When an O vacancy holding one H in amorphous InGaZnO4 (cooled at 270 K/ps) (mean over sites, Fermi level at the conduction band minimum, against ½O2 and ½H2) is calculated with DD-PBE0 (remark: a learned potential made the glass; not checked against measurements), the formation energy at charge +1 is 3.57 eV. When the etch step (*O)SiF3 + HF(g) → *OH + SiF4(g) (HF breaking the last Si-O back bond, with a neighbouring group of the surface as the proton's relay; once the site has reacted with 2 HF) on OH-terminated a-SiO2, 4.1 OH/nm² (starting geometry around one Si atom: Si-F bonds of 1.56, 1.57 and 1.57 Å, Si-O bond of 1.60 Å, in a cell of 1.45 nm²) is calculated with ωB97M-V//r2SCAN+rVV10 with a CCSD(T) cluster correction (remark: r2SCAN+rVV10 missed its lab check on barriers; a lower path may exist; one patch of a glass that a learned potential made; one site of one small amorphous model; the surface is metastable, as it has a lower form), the ΔE‡ relative to the adsorbed state is 1.00 eV, the energy of the TS referenced to the separated reactants is 0.44 eV and the E_TS − E_products(ads) is 0.90 eV.